formula & space group & functional & theoretical VBM–CBM gap [eV] \\
\hline
Cu2CdSiSe4 & Pmn21 & an optimally tuned hybrid with spin-orbit coupling & 1.8 \\